Simulation summary

rhombohedral FeLiLu₂O₆ [#148], spin-parallel state by GGA-PBEsol (remark: doubtful) => theoretical E_gap 0.41 eV